Relaxed structures from a DFT study of a Ga dangling bond (backed by three N) near the interface of Si3N4 on GaN(1-100)

They can include metastable forms and reference structures, such as a clean host or a free molecule. Learned potentials proposed many of the starting structures, and made any amorphous part.

A periodic cell (Ga80H17N150Si50, charge +1), relaxed in r2SCAN:
297
Lattice="12.7344 0 0 0 10.3688 0 -0.7444 -0.0573 24.4299" pbc="T T T"
H 7.726 9.909 0.002
Ga 4.687 2.42 0.456
Ga 10.946 2.439 0.533
Ga 7.791 2.587 0.453
N 4.559 4.464 0.531
N 1.427 9.603 0.622
Ga 1.468 2.525 0.669
N 1.293 4.569 0.703
N 7.693 4.601 0.701
N 10.847 9.687 0.695
N 10.829 4.454 0.754
Ga 1.281 7.682 0.918
Ga 4.559 7.745 0.937
Ga 10.84 7.722 0.936
N 4.742 9.686 0.861
Ga 7.719 7.709 0.968
N 7.777 9.646 0.986
N 9.344 1.943 1.547
Ga 12.544 10.329 1.524
N 3.099 1.922 1.605
N 12.546 1.913 1.563
N 6.26 1.983 1.582
Ga 2.955 5.127 1.58
Ga 3.037 10.332 1.643
Ga 9.363 0.005 1.744
Ga 6.108 5.118 1.69
Ga 9.28 5.128 1.745
Ga 12.445 5.135 1.7
Ga 6.229 0.047 1.8
N 2.918 7.077 1.757
N 6.109 7.054 1.841
N 9.287 7.066 1.882
N 12.418 7.093 1.853
Ga 3.034 2.548 3.449
Ga 9.35 2.544 3.447
Ga 12.53 2.529 3.44
N 2.98 4.501 3.446
N 12.536 9.706 3.429
Ga 6.196 2.559 3.457
N 6.14 4.497 3.515
N 12.499 4.479 3.52
N 2.989 9.687 3.479
N 9.315 4.483 3.554
Ga 2.947 7.723 3.571
Ga 6.142 7.739 3.622
Ga 9.322 7.739 3.65
Ga 12.486 7.748 3.623
N 6.187 9.701 3.594
N 9.37 9.701 3.561
N 1.41 1.917 4.374
N 4.605 1.917 4.412
N 7.776 1.918 4.42
N 10.947 1.911 4.402
Ga 1.381 5.125 4.404
Ga 4.547 5.141 4.429
Ga 1.387 10.334 4.382
Ga 4.569 10.336 4.438
Ga 10.975 10.332 4.43
Ga 7.728 5.139 4.466
Ga 10.919 5.127 4.464
N 1.362 7.083 4.483
N 4.535 7.093 4.493
N 7.724 7.09 4.534
N 10.911 7.081 4.538
Ga 7.783 10.339 4.481
Ga 1.402 2.54 6.235
N 1.39 9.682 6.236
Ga 7.771 2.548 6.274
Ga 10.95 2.534 6.262
Ga 4.593 2.554 6.258
N 1.394 4.491 6.258
N 4.57 4.503 6.273
N 7.741 4.494 6.299
N 10.925 4.483 6.302
Ga 1.378 7.722 6.299
Ga 4.56 7.735 6.31
Ga 7.739 7.731 6.344
Ga 10.919 7.719 6.344
N 4.574 9.69 6.267
N 7.788 9.686 6.303
N 10.971 9.677 6.276
N -0.181 1.894 7.198
N 2.992 1.914 7.183
N 6.176 1.921 7.213
N 9.367 1.899 7.213
Ga -0.201 5.111 7.191
Ga 2.982 5.133 7.195
Ga 6.154 5.141 7.22
Ga 9.329 5.119 7.229
N -0.211 7.067 7.218
N 2.968 7.085 7.21
N 6.142 7.094 7.244
Ga -0.179 10.31 7.193
Ga 2.977 10.33 7.156
Ga 6.177 10.337 7.162
Ga 9.387 10.316 7.2
N 9.323 7.074 7.256
Ga 3.009 2.563 9.023
N -0.199 4.456 9.035
N 3.006 4.507 9.047
Ga -0.227 7.691 9.033
Ga 2.98 7.729 9.021
N -0.158 9.649 9.047
N 3.005 9.686 8.988
N 6.196 9.704 8.976
N 9.402 9.655 9.036
Ga -0.173 2.507 9.052
Ga 9.37 2.525 9.061
Ga 6.188 2.574 9.062
N 6.166 4.515 9.064
N 9.314 4.474 9.075
Ga 6.153 7.749 9.067
Ga 9.301 7.698 9.081
Ga 4.608 0.018 9.848
Ga 1.396 5.09 9.945
N 1.376 7.049 9.91
N 10.907 7.026 9.948
Ga 1.45 10.303 9.938
Ga 7.792 10.331 9.883
N 10.978 1.833 10
N 1.442 1.882 9.994
N 7.784 1.923 10.007
N 4.578 1.974 10.007
Ga 7.726 5.132 10.046
Ga 10.928 5.062 9.954
Ga 4.595 5.156 10.007
N 4.551 7.107 9.974
N 7.709 7.083 10.039
Ga 10.988 10.255 9.969
N 4.674 9.761 11.617
Ga 1.323 7.672 11.694
N 7.818 9.659 11.652
Ga 10.986 2.408 11.848
Ga 1.498 2.493 11.835
N 10.915 4.347 11.761
N 1.422 4.429 11.779
Ga 10.84 7.586 11.768
Ga 4.505 7.805 11.763
N 1.538 9.641 11.79
Ga 7.816 2.581 11.861
Ga 4.596 2.67 11.861
N 7.672 4.531 11.915
N 4.622 4.614 11.883
Ga 7.657 7.737 11.887
N 11.057 9.547 11.859
Ga 6.27 0.035 12.533
N 6.194 1.955 12.647
N -0.283 6.888 12.581
Ga 3.22 -0.012 12.719
Ga -0.218 4.902 12.696
N 2.853 7.095 12.7
Ga 9.382 10.121 12.681
Ga -0.038 10.193 12.679
N 9.399 1.706 12.805
N -0.048 1.756 12.806
Ga 9.345 4.923 12.798
Ga 2.954 5.156 12.76
N 9.274 6.917 12.764
N 6.005 7.366 12.93
N 3.06 1.925 12.974
Ga 6.129 5.293 13.052
H 6.18 2.127 13.655
N 3.821 9.2 14.113
Si -0.322 7.37 14.225
Si 2.618 8.05 14.17
Si 5.433 8.563 14.343
N 8.943 9.179 14.254
N 9.319 3.853 14.386
N -0.309 4.011 14.356
N 3.154 4.351 14.414
Si 9.259 7.519 14.44
N 6.355 9.976 14.364
Si 9.589 2.156 14.527
Si -0.082 2.351 14.498
N 0.919 8.577 14.475
Si 2.923 2.662 14.652
N 10.883 7.517 14.906
N 6.014 5.004 14.999
N 11.191 1.665 15.087
Si 7.844 10.036 15.208
N 1.417 2.145 15.409
N 0.322 6.301 15.356
Si 4.466 4.434 15.521
N 8.412 6.32 15.489
N 8.577 1.219 15.643
H 11.183 0.862 15.706
N 2.788 7.278 15.662
N 5.516 7.573 15.725
N 4.274 2.662 15.803
Si -0.347 4.842 15.838
Si 9.177 4.678 15.86
H 10.959 7.415 15.915
Si 6.74 6.334 16.038
Si 1.194 7.525 16.076
H 7.314 3.537 16.467
N 10.786 4.881 16.498
N 7.611 9.044 16.567
Si 4.125 7.147 16.659
H 6.623 8.89 16.737
N 2.201 0.111 16.895
N 8.244 3.565 16.886
N 4.204 5.405 16.961
H 1.596 4.895 17.112
Si 1.615 1.764 17.156
N 0.648 4.543 17.227
Si 8.631 1.89 17.314
Si 4.417 2.249 17.469
H 9.865 9.746 17.541
N 0.734 8.051 17.554
N 6.581 6.272 17.879
Si 1.008 9.748 17.871
N 12.011 9.98 17.939
N 4.769 0.604 18.019
Si 8.496 9.464 17.952
N 2.843 2.529 18.141
Si 10.848 5.37 18.115
N 3.807 8.11 18.062
Si 3.409 9.851 18.098
N 5.601 3.316 18.223
Si 5.329 5.116 18.229
N 7.722 0.672 18.313
N 0.223 2.028 18.263
N 10.091 2.135 18.275
N 10.867 7.067 18.291
Si 12.034 8.246 18.478
Si 11.485 1.075 18.721
Si 0.367 3.733 18.721
H 2.293 6.228 18.855
Si 6.186 0.282 19.037
N 9.318 5.147 18.962
N 8.428 8.081 18.968
N 11.569 4.253 19.228
N 2.067 9.858 19.24
Si 6.824 7.513 19.281
Si 9.958 3.543 19.413
Si 9.51 6.852 19.393
Si 3.393 7.016 19.407
N 6.005 9.011 19.415
N 4.735 5.87 19.693
Si 5.791 2.793 19.898
Si 2.755 2.901 19.866
N 1.566 4.186 19.912
H 7.509 4.367 19.881
N -0.164 8.379 20.074
H 5.313 8.943 20.159
N 11.03 0.464 20.365
N 5.998 1.192 20.504
N 4.31 3.289 20.496
Si 1.47 8.939 20.527
N 6.963 3.85 20.575
N 2.813 7.849 20.813
N 9.454 2.848 20.932
N 2.117 1.822 21.006
H 12.07 3.377 20.972
N 9.961 6.892 21.008
N 6.861 7.22 21.005
Si 4.768 4.82 21.11
H 10.675 6.185 21.21
Si 11.859 9.514 21.175
H 7.03 6.266 21.289
H 2.79 1.174 21.395
N -0.633 2.535 21.534
Si 1.737 4.993 21.466
Si 10.617 1.72 21.56
N 0.682 9.789 21.811
Si 8.022 3.244 21.875
N 3.34 5.23 21.878
Si 0.955 2.327 22.155
Si 5.881 1.019 22.297
N 1.146 6.403 22.355
Si 9.774 7.828 22.393
Si 6.927 8.268 22.445
H 11.556 3.895 22.492
Si 2.616 7.454 22.506
N 10.972 9.057 22.538
N 8.505 9.035 22.645
N 1.207 3.927 22.661
N 5.573 4.852 22.682
N 5.732 9.591 22.663
N 7.117 2.108 22.901
N 8.442 4.611 22.855
N 11.444 4.846 22.862
N 2.682 9.187 23.109
N 10.139 1.325 23.197
N 4.424 1.26 23.305
Si 0.322 5.204 23.433
Si 4.067 5.292 23.434
Si 9.828 10.024 23.39
Si 1.208 10.081 23.388
Si 6.986 5.334 23.526
Si 4.18 9.924 23.534
N 1.014 1.391 23.565
Si 9.946 5.157 23.584
N 9.889 6.82 23.737
N 3.738 6.926 23.685
N 6.888 7.032 23.651
H 0.012 6.796 24.102

A periodic cell (Ga80H17N150Si50, charge -1), relaxed in r2SCAN:
297
Lattice="12.7344 0 0 0 10.3688 0 -0.7444 -0.0573 24.4299" pbc="T T T"
Ga 4.687 2.422 0.452
Ga 10.945 2.442 0.524
Ga 7.79 2.59 0.452
N 4.558 4.467 0.532
N 1.426 9.606 0.614
Ga 1.468 2.527 0.661
N 1.294 4.573 0.698
N 7.694 4.605 0.704
N 10.847 9.691 0.688
N 10.83 4.46 0.754
Ga 1.278 7.687 0.914
Ga 4.554 7.748 0.933
Ga 10.837 7.726 0.935
N 4.738 9.689 0.856
Ga 7.715 7.713 0.966
N 7.771 9.652 0.98
N 9.343 1.95 1.54
Ga 12.542 10.334 1.52
N 3.097 1.929 1.6
N 12.545 1.92 1.555
N 6.256 1.99 1.58
Ga 2.952 5.132 1.583
Ga 3.032 10.338 1.639
Ga 9.359 0.012 1.736
Ga 6.105 5.125 1.692
Ga 9.28 5.136 1.746
Ga 12.445 5.142 1.7
Ga 6.222 0.054 1.797
N 2.914 7.084 1.756
N 6.104 7.062 1.84
N 9.284 7.075 1.88
N 12.416 7.101 1.852
Ga 12.522 2.54 3.439
Ga 3.022 2.558 3.45
Ga 9.34 2.555 3.447
N 2.969 4.512 3.444
N 12.526 9.717 3.419
Ga 6.181 2.571 3.459
N 6.127 4.509 3.514
N 12.491 4.491 3.517
N 2.975 9.697 3.471
N 9.305 4.495 3.552
Ga 2.937 7.734 3.574
Ga 6.128 7.75 3.625
Ga 12.478 7.759 3.626
N 6.164 9.712 3.585
N 9.355 9.714 3.55
Ga 9.311 7.751 3.652
N 1.399 1.931 4.368
N 4.591 1.93 4.411
N 7.761 1.932 4.41
N 10.936 1.925 4.391
Ga 1.371 5.138 4.413
Ga 4.533 5.153 4.439
Ga 1.375 10.346 4.384
Ga 4.55 10.348 4.444
Ga 10.963 10.346 4.426
Ga 10.91 5.141 4.47
Ga 7.716 5.153 4.47
N 1.352 7.096 4.484
N 4.522 7.106 4.497
N 7.711 7.103 4.529
N 10.902 7.097 4.534
Ga 7.76 10.353 4.47
Ga 1.384 2.556 6.242
N 1.372 9.697 6.223
Ga 4.568 2.568 6.269
Ga 7.747 2.565 6.275
Ga 10.934 2.551 6.264
N 1.379 4.508 6.256
N 4.549 4.519 6.275
N 7.721 4.512 6.295
N 10.911 4.5 6.298
Ga 1.361 7.738 6.312
Ga 7.718 7.747 6.349
Ga 4.537 7.75 6.327
N 4.538 9.706 6.265
N 7.743 9.701 6.275
N 10.95 9.695 6.258
Ga 10.905 7.737 6.352
Ga 6.141 -0.018 7.166
N -0.199 1.912 7.185
N 2.97 1.93 7.187
N 6.154 1.938 7.208
N 9.343 1.921 7.191
Ga -0.216 5.132 7.207
Ga 9.313 5.138 7.236
Ga 2.961 5.15 7.217
Ga 6.135 5.157 7.231
N 2.948 7.103 7.225
N 6.123 7.111 7.248
N 9.303 7.09 7.245
N 12.508 7.087 7.22
Ga -0.195 10.326 7.195
Ga 2.944 10.343 7.185
Ga 9.345 10.336 7.165
Ga 2.971 2.573 9.047
N -0.209 4.476 9.033
N -0.187 9.672 9.019
N 2.949 9.706 9.005
N 6.136 9.719 8.969
N 9.324 9.677 8.958
Ga -0.192 2.527 9.057
Ga 9.345 2.548 9.058
Ga 6.157 2.587 9.074
N 2.98 4.523 9.056
N 6.142 4.531 9.064
N 9.293 4.494 9.067
Ga -0.246 7.715 9.056
Ga 9.286 7.724 9.085
Ga 2.943 7.752 9.058
Ga 6.129 7.765 9.088
Ga 4.552 0.021 9.877
N 10.886 7.03 9.933
N 1.349 7.076 9.947
Ga 7.744 10.344 9.865
Ga 10.922 10.289 9.896
N 1.41 1.898 9.997
N 7.756 1.94 9.994
N 10.946 1.875 9.966
N 4.55 1.983 10.009
Ga 1.373 5.118 9.983
Ga 10.915 5.081 9.967
Ga 4.571 5.169 10.024
Ga 7.71 5.152 10.05
N 4.529 7.121 9.988
N 7.693 7.102 10.043
Ga 1.382 10.308 10.025
N 10.87 9.576 11.633
N 7.718 9.681 11.625
N 4.605 9.77 11.647
Ga 11.002 2.427 11.845
N 1.399 4.444 11.797
N 10.915 4.383 11.766
Ga 1.287 7.74 11.759
Ga 10.836 7.652 11.762
Ga 4.478 7.815 11.796
Ga 1.425 2.484 11.862
Ga 7.8 2.593 11.862
Ga 4.552 2.662 11.879
N 7.664 4.545 11.908
N 4.606 4.61 11.886
Ga 7.661 7.758 11.913
N 1.442 9.676 11.85
Ga 6.205 0.047 12.549
N 6.169 1.97 12.649
N -0.304 6.983 12.643
Ga 9.332 10.147 12.582
Ga -0.229 5.011 12.743
N 2.849 7.089 12.717
N 9.373 1.732 12.784
N -0.107 1.779 12.788
Ga 9.346 4.957 12.79
Ga 2.931 5.158 12.77
N 9.279 6.935 12.791
Ga 3.105 10.304 12.765
N 6.005 7.362 12.94
N 3.034 1.908 12.985
Ga 6.124 5.295 13.04
Ga -0.331 10.042 12.961
H 6.161 2.148 13.655
N 3.862 9.149 14.15
Si 2.688 7.972 14.249
N 8.923 9.209 14.161
Si -0.368 7.76 14.253
N 9.308 3.873 14.373
N -0.29 4.037 14.356
N 3.175 4.33 14.417
Si 5.465 8.55 14.363
N 6.358 9.983 14.384
Si 9.586 2.181 14.502
Si -0.102 2.369 14.463
Si 9.283 7.574 14.471
Si 2.919 2.645 14.645
N 1.14 8.544 14.694
N 6.025 4.986 14.992
N 11.168 1.746 15.123
N 10.843 7.662 15.085
Si 7.874 10.049 15.174
N 0.197 6.399 15.324
N 1.41 2.145 15.405
H 11.173 0.813 15.524
Si 4.482 4.409 15.523
N 8.425 6.316 15.497
N 8.581 1.231 15.628
N 2.87 7.072 15.684
N 4.287 2.638 15.805
Si 9.185 4.685 15.85
Si -0.349 4.908 15.799
N 5.582 7.566 15.763
H 10.962 7.076 15.896
Si 6.768 6.296 16.032
Si 1.257 7.429 16.064
H 7.337 3.516 16.448
N 10.785 4.879 16.496
N 7.714 9.046 16.537
Si 4.189 7.095 16.682
H 6.745 8.771 16.674
N 2.259 0.112 16.897
N 8.258 3.563 16.886
N 4.281 5.354 16.992
Si 1.636 1.753 17.132
H 1.606 4.911 17.085
N 0.65 4.588 17.207
Si 8.658 1.886 17.291
Si 4.439 2.234 17.468
N 0.813 8.006 17.566
H 9.928 9.772 17.588
Si 1.063 9.705 17.829
N 6.625 6.251 17.908
Si 8.551 9.464 17.94
N 12.073 9.959 17.931
N 4.8 0.595 18.033
N 2.863 2.523 18.137
Si 10.87 5.354 18.108
N 3.854 8.09 18.072
Si 3.449 9.837 18.097
N 0.249 2.032 18.245
N 5.636 3.281 18.241
N 7.756 0.663 18.308
N 10.113 2.122 18.268
Si 5.386 5.084 18.254
N 10.915 7.041 18.318
Si 12.096 8.215 18.45
Si 11.523 1.062 18.685
Si 0.386 3.739 18.682
H 2.333 6.2 18.856
Si 6.227 0.27 19.027
N 9.341 5.136 18.97
N 8.471 8.08 18.965
N 11.59 4.232 19.223
N 2.102 9.844 19.232
Si 6.871 7.505 19.272
Si 9.976 3.527 19.396
Si 9.548 6.843 19.388
Si 3.425 6.996 19.404
N 6.052 9.001 19.412
N 4.76 5.842 19.708
Si 5.805 2.768 19.907
Si 2.764 2.89 19.852
N 1.578 4.179 19.903
H 7.517 4.35 19.888
N -0.143 8.368 20.068
H 5.327 8.925 20.121
N 11.058 0.462 20.348
N 6.03 1.172 20.511
N 4.321 3.259 20.507
Si 1.488 8.926 20.507
N 6.967 3.841 20.586
N 2.829 7.83 20.81
N 9.461 2.837 20.924
H 12.087 3.339 20.926
N 2.108 1.818 20.993
N 9.974 6.88 21.014
N 6.887 7.213 21.002
Si 4.779 4.795 21.113
H 10.69 6.176 21.217
Si 11.879 9.508 21.154
H 2.75 1.121 21.345
H 7.043 6.258 21.287
Si 10.626 1.709 21.543
N -0.634 2.539 21.55
Si 1.749 4.983 21.456
N 0.7 9.78 21.801
Si 8.036 3.236 21.873
N 3.349 5.208 21.881
Si 0.958 2.323 22.149
Si 5.895 1.009 22.295
N 1.158 6.393 22.353
Si 9.788 7.826 22.386
Si 6.939 8.26 22.437
H 11.564 3.901 22.459
Si 2.622 7.452 22.5
N 10.983 9.061 22.524
N 8.515 9.03 22.64
N 1.215 3.921 22.657
N 5.579 4.843 22.691
N 5.743 9.583 22.668
N 7.127 2.103 22.905
N 8.449 4.605 22.859
N 11.451 4.843 22.861
N 2.69 9.183 23.107
N 10.146 1.322 23.187
N 4.436 1.256 23.304
Si 0.329 5.197 23.424
Si 4.071 5.289 23.433
Si 9.836 10.022 23.379
Si 1.214 10.077 23.378
Si 6.992 5.331 23.527
Si 4.187 9.922 23.531
N 1.019 1.388 23.56
Si 9.954 5.159 23.581
N 9.898 6.822 23.736
N 3.742 6.922 23.682
N 6.896 7.029 23.65
H 0.02 6.804 24.093
H 6.968 9.853 24.425

A periodic cell (Ga80H17N150Si50, charge +1), relaxed in HSE06:
297
Lattice="12.7344 0 0 0 10.3688 0 -0.7444 -0.0573 24.4299" pbc="T T T"
H 7.72 9.906 -0.002
Ga 4.687 2.422 0.455
Ga 10.942 2.439 0.53
Ga 7.788 2.594 0.451
N 4.561 4.47 0.526
N 1.43 9.609 0.619
Ga 1.468 2.529 0.664
N 10.829 4.457 0.749
N 1.295 4.575 0.698
N 7.692 4.608 0.696
N 10.847 9.692 0.691
Ga 1.283 7.686 0.913
Ga 10.839 7.726 0.929
Ga 4.558 7.75 0.933
N 4.738 9.69 0.856
Ga 7.719 7.71 0.964
N 7.775 9.648 0.982
N 9.341 1.947 1.545
Ga 12.544 10.333 1.52
N 3.098 1.927 1.601
N 12.545 1.917 1.559
N 6.259 1.987 1.58
Ga 2.956 5.132 1.576
Ga 3.035 10.336 1.638
Ga 9.36 0.008 1.738
Ga 6.107 5.124 1.684
Ga 9.281 5.133 1.738
Ga 12.445 5.14 1.692
Ga 6.228 0.05 1.793
N 2.918 7.083 1.754
N 6.108 7.06 1.838
N 12.418 7.099 1.847
N 9.288 7.072 1.878
Ga 9.348 2.548 3.445
Ga 12.529 2.533 3.436
Ga 3.031 2.552 3.446
N 2.979 4.506 3.442
N 12.535 9.711 3.426
Ga 6.194 2.563 3.455
N 6.139 4.502 3.51
N 9.314 4.488 3.547
N 12.499 4.485 3.513
N 2.987 9.692 3.476
Ga 2.947 7.727 3.568
Ga 6.141 7.743 3.618
Ga 9.321 7.742 3.646
Ga 12.486 7.751 3.618
N 6.184 9.707 3.59
N 9.368 9.706 3.557
N 1.408 1.922 4.372
N 4.603 1.922 4.41
N 7.774 1.923 4.418
N 10.946 1.916 4.399
Ga 1.379 5.129 4.4
Ga 4.546 5.144 4.426
Ga 1.386 10.337 4.379
Ga 4.568 10.34 4.435
Ga 10.973 10.336 4.426
Ga 7.727 5.143 4.462
Ga 10.918 5.13 4.459
N 1.361 7.088 4.48
N 4.535 7.097 4.491
N 7.723 7.094 4.531
N 10.911 7.087 4.535
Ga 7.78 10.343 4.477
Ga 1.4 2.544 6.233
N 1.389 9.687 6.234
Ga 10.949 2.538 6.26
Ga 4.591 2.557 6.256
Ga 7.769 2.551 6.271
N 1.392 4.496 6.255
N 4.569 4.508 6.271
N 7.74 4.499 6.296
N 10.924 4.487 6.298
Ga 1.376 7.725 6.297
Ga 4.559 7.738 6.309
Ga 7.738 7.734 6.342
Ga 10.918 7.722 6.341
N 4.572 9.695 6.265
N 7.785 9.691 6.3
N 10.969 9.682 6.273
N -0.183 1.899 7.197
N 2.99 1.919 7.183
N 6.174 1.926 7.211
N 9.366 1.904 7.211
Ga -0.203 5.115 7.19
Ga 2.98 5.137 7.193
Ga 6.153 5.144 7.219
Ga 9.327 5.123 7.227
N -0.213 7.072 7.218
N 2.967 7.09 7.21
N 6.141 7.099 7.244
Ga -0.181 10.314 7.19
Ga 2.976 10.333 7.155
Ga 6.175 10.341 7.161
Ga 9.384 10.319 7.196
N 9.322 7.079 7.255
Ga 3.006 2.566 9.024
N -0.201 4.461 9.035
N 3.003 4.512 9.047
Ga -0.228 7.695 9.033
Ga 2.978 7.732 9.022
N -0.161 9.655 9.046
N 3.003 9.69 8.988
N 6.192 9.708 8.976
N 9.398 9.659 9.032
Ga -0.175 2.511 9.051
Ga 9.367 2.53 9.059
Ga 6.185 2.577 9.06
N 6.163 4.519 9.063
N 9.312 4.479 9.074
Ga 9.3 7.701 9.08
Ga 6.151 7.751 9.067
Ga 4.605 0.02 9.849
Ga 1.394 5.096 9.946
N 1.373 7.056 9.915
Ga 1.449 10.306 9.936
Ga 7.789 10.335 9.881
N 10.976 1.839 10
N 1.44 1.886 9.996
N 7.782 1.927 10.005
N 4.574 1.978 10.007
Ga 7.724 5.135 10.046
Ga 10.926 5.067 9.954
Ga 4.593 5.159 10.007
N 10.906 7.033 9.951
N 4.549 7.111 9.977
N 7.707 7.087 10.04
Ga 10.983 10.26 9.963
N 7.815 9.663 11.65
N 4.668 9.764 11.619
Ga 1.321 7.676 11.702
Ga 10.98 2.418 11.848
Ga 1.497 2.499 11.837
N 1.419 4.434 11.78
N 10.913 4.355 11.762
Ga 10.84 7.589 11.773
Ga 4.501 7.81 11.768
N 1.533 9.646 11.794
Ga 7.812 2.582 11.86
Ga 4.594 2.67 11.863
N 7.669 4.532 11.916
N 4.621 4.614 11.882
Ga 7.657 7.741 11.888
N 11.052 9.554 11.854
Ga 6.267 0.032 12.533
N 6.191 1.952 12.645
N -0.282 6.894 12.587
Ga 3.216 -0.012 12.724
Ga -0.219 4.907 12.698
N 2.852 7.095 12.701
Ga 9.377 10.125 12.678
Ga -0.051 10.213 12.651
N 9.396 1.711 12.804
N -0.052 1.768 12.805
Ga 9.341 4.925 12.8
Ga 2.954 5.155 12.759
N 9.272 6.919 12.764
N 6.003 7.368 12.929
N 3.056 1.927 12.978
Ga 6.125 5.294 13.052
H 6.179 2.123 13.65
N 3.825 9.19 14.106
Si -0.32 7.368 14.232
Si 2.621 8.043 14.173
N 8.945 9.176 14.246
Si 5.437 8.556 14.337
N 9.319 3.853 14.387
N -0.309 4.019 14.36
N 3.159 4.351 14.412
Si 9.257 7.516 14.439
N 6.36 9.968 14.362
Si 9.589 2.158 14.526
Si -0.084 2.361 14.499
N 0.927 8.567 14.486
Si 2.918 2.667 14.656
N 10.881 7.51 14.906
N 6.008 5.006 14.999
N 11.19 1.669 15.08
Si 7.85 10.03 15.205
N 1.412 2.15 15.411
N 0.317 6.306 15.372
Si 4.463 4.437 15.526
N 8.405 6.314 15.483
N 8.583 1.214 15.64
H 11.184 0.873 15.703
N 2.791 7.279 15.667
N 5.518 7.575 15.726
N 4.264 2.67 15.811
Si -0.355 4.846 15.844
Si 9.173 4.676 15.861
H 10.957 7.388 15.91
Si 6.733 6.329 16.035
Si 1.196 7.536 16.076
H 7.309 3.54 16.487
N 10.778 4.884 16.5
N 7.623 9.038 16.561
Si 4.129 7.152 16.663
H 6.638 8.859 16.716
N 2.19 0.119 16.909
N 8.246 3.558 16.886
N 4.206 5.411 16.964
H 1.576 4.9 17.125
Si 1.607 1.771 17.159
N 0.634 4.538 17.233
Si 8.631 1.882 17.309
Si 4.404 2.259 17.477
N 0.73 8.062 17.555
H 9.862 9.761 17.567
N 6.576 6.276 17.875
Si 1.001 9.755 17.885
N 12.004 9.982 17.947
N 4.755 0.618 18.028
Si 8.487 9.465 17.954
N 2.83 2.54 18.145
Si 10.845 5.366 18.118
N 3.804 8.118 18.063
Si 3.401 9.859 18.104
N 5.594 3.323 18.226
Si 5.328 5.122 18.231
N 7.71 0.673 18.302
N 0.218 2.024 18.269
N 10.083 2.129 18.279
N 10.869 7.062 18.302
Si 12.03 8.249 18.48
Si 11.479 1.075 18.727
Si 0.358 3.727 18.725
H 2.31 6.215 18.853
Si 6.177 0.29 19.032
N 9.317 5.146 18.962
N 8.421 8.079 18.965
N 11.559 4.243 19.228
N 2.064 9.862 19.247
Si 6.814 7.517 19.277
Si 9.949 3.538 19.411
Si 9.504 6.851 19.393
Si 3.397 7.022 19.405
N 5.999 9.018 19.404
N 4.749 5.886 19.695
Si 5.78 2.797 19.9
Si 2.743 2.91 19.867
N 1.555 4.193 19.914
H 7.499 4.367 19.885
N -0.166 8.391 20.074
H 5.332 8.953 20.168
N 11.034 0.476 20.37
N 5.993 1.198 20.504
N 4.3 3.301 20.493
Si 1.466 8.938 20.53
N 6.949 3.857 20.578
N 2.804 7.846 20.809
N 9.442 2.847 20.93
N 2.108 1.83 21.005
H 12.061 3.378 20.969
N 9.952 6.894 21.008
N 6.857 7.239 21.004
Si 4.77 4.829 21.106
H 10.659 6.186 21.216
Si 11.857 9.523 21.174
H 6.979 6.282 21.293
H 2.78 1.186 21.397
N -0.644 2.547 21.548
Si 1.738 4.997 21.468
Si 10.609 1.726 21.563
N 0.679 9.786 21.816
Si 8.011 3.247 21.875
N 3.341 5.246 21.872
Si 0.947 2.332 22.154
Si 5.876 1.024 22.299
N 1.15 6.4 22.362
Si 9.764 7.832 22.39
Si 6.926 8.276 22.446
H 11.562 3.913 22.483
Si 2.617 7.449 22.501
N 10.96 9.063 22.528
N 1.208 3.93 22.66
N 5.571 4.862 22.677
N 8.502 9.039 22.651
N 5.734 9.601 22.667
N 7.109 2.115 22.902
N 8.44 4.611 22.855
N 11.447 4.858 22.864
N 2.682 9.187 23.103
N 10.128 1.328 23.197
N 4.422 1.261 23.304
Si 0.324 5.205 23.433
Si 4.068 5.3 23.431
Si 9.823 10.026 23.387
Si 1.213 10.085 23.387
Si 6.987 5.339 23.521
Si 4.179 9.927 23.531
N 1.016 1.394 23.562
Si 9.945 5.161 23.58
N 6.886 7.035 23.646
N 9.88 6.824 23.733
N 3.738 6.931 23.683
H 0.001 6.809 24.091
